Simulation summary

Compound, Case, Method, Result
gaseous InHEt, name: ethylhydridoindium, ωB97X-D3(BJ), In(center)–H(ligand) distance 1.763 Å; In(center)–C(ligand) distance 2.187 Å; θ(C–In–H) 119 degrees
gaseous InH2(NH3), name: amminedihydridoindium, ωB97X-D3(BJ), In(center)–H(ligand) distance 1.754 Å; d(In–N) 2.428 Å; H–In–H interatomic angle 120 degrees; θ(H–In–N) 94 degrees